Simulation summary

Calculations on InLaGeN$_{2}$O$_{2}$ in P3m1 with r2SCAN meta-GGA yield a V/N of 16.3 A^3/atom. With r2SCAN+rVV10+SOC, we obtain for Sn$_{2}$Pb$_{2}$SeS$_{3}$ in Cmmm (+0.5% uniaxial strain along [001]) an energy difference ΔE with respect to the unstrained lattice of 0.135 meV/atom and a uniaxial stress (+ tensile, − compressive) of 0.312 GPa.